Computed values

- thermal ALD of Ru on Ru(10-15) using Ru(DMPD)(EtCp) followed by O3, doses: 10 Pa for 2 s then 100 Pa for 10 s, with 5 s purges, dmpd: 2,4-dimethylpentadienyl: a mean-field microkinetic model on RPBE//rev-vdW-DF2 (worse than guessing on published processes) (remark: this model missed its lab check; every site acts as a step edge in the model; the precursor already loosens a ligand as it lands; the model has no sink for the precursor's carbon, so any that stays limits growth; saturation is unsure, as dense layers rebuild the surface; etching; that may be false, as this functional puts deposition too far uphill; the outcome rests on a by-product's vapour pressure, which is very unsure; etching may be this functional's error) net Ru growth per cycle (400 °C) -22000 atoms/nm²